monoclinic HfO2, fluorine–hydrogen complex (F(O)–H(i)), charge -1, spin 1/2, on the O site with 3 Hf at a mean 2.08 Å, about C1 symmetry, nucleus: F with 1 H at 2.14 Å and 3 Hf at 2.18 to 2.27 Å, part of the defect, 2.19 Å from the atom with the most spin by DD-PBE0 on HSE06 geometries (remark: this charge is never the stable one) → Fermi contact hyperfine constant for ¹⁹F 13.5 MHz, anisotropic ¹⁹F hyperfine constant b (A∥ = a + 2b) 4.93 MHz, spin density integrated over the atom's Voronoi cell 0.007 electrons
β-Ga2O3, carbon–fluorine complex (C(O)–F(O)), charge 0, spin 1/2, on the O site with 3 Ga at a mean 1.91 Å and the O site with 3 Ga at a mean 1.87 Å, about C1 symmetry, nucleus: F with 2 Ga at 1.89 to 2.14 Å, part of the defect, 2.99 Å from the atom with the most spin by r²SCAN on HSE06 geometries (remark: this charge is never the stable one; in a test radical the isotropic part was over 25% off the all-electron value) → Fermi contact hyperfine constant for ¹⁹F 10.9 MHz, anisotropic ¹⁹F hyperfine constant b (A∥ = a + 2b) 7.95 MHz
α-quartz SiO2 (space group P3221), F on O's site next to interstitial H, charge +1, spin 1/2, about C1 symmetry, nucleus: F with 2 Si at 1.73 to 1.79 Å, part of the defect, 3.77 Å from the atom with the most spin by r²SCAN on HSE06 geometries (remark: this charge is never the stable one; in a test radical the isotropic part was over 25% off the all-electron value) → Fermi contact hyperfine constant for ¹⁹F 4.45 MHz, anisotropic ¹⁹F hyperfine constant b (A∥ = a + 2b) 1.34 MHz
InGaZnO4 (space group P2/m), F on O's site next to interstitial F, Ga and Zn ordered in rows, charge +1, spin 1/2, on the O site with 2 Ga and 2 Zn at a mean 1.99 Å, about C1 symmetry, nucleus: F with 1 Ga at 1.83 Å, part of the defect, 4.05 Å from the atom with the most spin by HSE06 (remark: in a test radical the isotropic part was over 25% off the all-electron value) → Fermi contact hyperfine constant for ¹⁹F -1.77 MHz, anisotropic ¹⁹F hyperfine constant b (A∥ = a + 2b) 1.20 MHz
zinc-blende SiGe, vacancy–fluorine complex (Vac(Ge)–F(i)), an ordered alloy, charge -1, spin 1, about Cs symmetry, nucleus: F with 1 Si at 1.63 Å, part of the defect, 2.84 Å from the atom with the most spin by r²SCAN on HSE06 geometries (remark: rough, as it's sensitive to the k-mesh; in a test radical the isotropic part was over 25% off the all-electron value) → Fermi contact hyperfine constant for ¹⁹F 24.9 MHz, anisotropic ¹⁹F hyperfine constant b (A∥ = a + 2b) -5.21 MHz
diamond cubic Si (space group Fd-3m), vacancy of Si next to interstitial F, charge 0, spin 1/2, about Cs symmetry, nucleus: F with 1 Si at 1.64 Å, part of the defect, 2.88 Å from the atom with the most spin by r²SCAN on HSE06 geometries (remark: in a test radical the isotropic part was over 25% off the all-electron value) → Fermi contact hyperfine constant for ¹⁹F 146 MHz, anisotropic ¹⁹F hyperfine constant b (A∥ = a + 2b) 18.2 MHz
4H-SiC (space group P63mc), F on C's site next to interstitial O, 4H polytype, charge 0, spin 1/2, on the quasi-cubic site of C, about Cs symmetry, nucleus: F with 2 Si at 1.77 Å, part of the defect, 1.77 Å from the atom with the most spin by r²SCAN on HSE06 geometries (remark: probably depends on the cell's size; in a test radical the isotropic part was over 25% off the all-electron value) → Fermi contact hyperfine constant for ¹⁹F 536 MHz, anisotropic ¹⁹F hyperfine constant b (A∥ = a + 2b) 9.52 MHz
cubic Y2O3 (space group Ia-3), F on O's site, charge 0, spin 1/2, about C1 symmetry, nucleus: F with 4 Y at 2.33 to 2.60 Å, part of the defect, 2.6 Å from the atom with the most spin by HSE06 (remark: this charge is never the stable one; in a test radical the isotropic part was over 25% off the all-electron value) → Fermi contact hyperfine constant for ¹⁹F 75.9 MHz, anisotropic ¹⁹F hyperfine constant b (A∥ = a + 2b) 5.12 MHz